* Ca2Pb3O8 (space group C2/m, No. 12): HSE06 calculated least direct gap 2.64 eV